Compound; Symmetry; Theory; ΔH_f [eV atom⁻¹]
Ti2NbAu2B4; P-3m1; GGA-PBEsol; -0.8
CrW2Mo2O15; P-1, No. 2; r2SCAN+rVV10; -2.1
Li16Zn8Al16Se37S2; P1, No. 1; r²SCAN; -1.1
LiLaAlPN4; I-4; HSE; -1.2
Sr2BiScO6; P2_1/c, No. 14; r2SCANh; -2.7
Ba15BiCu8W8O48; Pm, No. 6; r2SCAN+U; -2.4
LiSr2BiSe; P4/nmm, No. 129; r²SCAN; -1.5
TaW17MoS35; Cm, No. 8; r2SCAN+rVV10; -0.8